At the RPBE//rev-vdW-DF2 level, Mo(110) with adsorbed MoN(CO)$_2$ (remark: the same calculation in rev-vdW-DF2 missed its lab check) shows a reaction energy of formation from solid molybdenum and the gases CH$_4$, H$_2$O, NH$_3$ and H$_2$ of 2.29 eV.

At the ωB97X-D3(BJ) level, gaseous TaF5(PMe3) (name: pentafluoro(trimethylphosphine)tantalum) shows a center-to-ligand d$_{min}$(Ta–F) of 1.876 angstrom, a max. central atom-ligand distance d(Ta-F) of 1.892 angstrom, an internuclear separation R(Ta–P) of 2.663 angstrom, a minimum F-Ta-F angle of 89 °, a widest F–Ta–F angle of 164 ° and a minimum F-Ta-P angle of 81 °.